DFT results

compound  symmetry  method  volume [Å³/atom]
monoclinic Zr4CS  P2/m  r²SCAN  18.8
Cd2In2O5  R3m  r²SCAN  14.7